First-principles data

## Ba2Cl2MgSe2 (space group #139)
PET-OMAD-S (machine-learned potential) results
lowest zone-center optical phonon frequency (negative if imaginary): -30.14 cm-1

## C3Si5Sn2 (space group #44)
DFT (r2SCAN) results
ΔHf: 0.2 eV atom⁻¹

## MoNbSi (space group #69)
PET-OMAD-S (machine-learned potential) results
remark: without LO-TO splitting
highest optical phonon frequency at Γ: 435 cm-1

## InAl7As5P3 (space group R3m)
PET-OMat-S+D3(BJ) (machine-learned potential) results
Hill-averaged shear modulus GH: 39.00 GPa
Young's modulus E in the Hill approximation: 99.65 GPa
c11: 133.4 GPa
c12: 48.14 GPa
c13: 40.35 GPa
c33: 147.2 GPa